Computed values

compound  symmetry  functional  result
La₂AgAl₆Si₄  R3̄m  r2SCAN meta-GGA  lightness (L*) 75; CIE a* 0.00; b* (CIELAB color) -1; chroma (C*ab) 1
ScWFe  Imma  r2SCAN meta-GGA  B0 142 GPa
Ni21Pt2B6  Fm-3m  r2SCAN meta-GGA  E_f -0.2 eV per atom
C₁₂H₁₂Br₂N₂Zn  P1̄  r²SCAN+rVV10  modulus of elasticity in shear 4.7 GPa; tensile modulus 12.9 GPa; Poisson's coefficient ν 0.36; mass density 2.05 g/cc; bulk modulus 13.7 GPa; universal anisotropy factor AU 2.3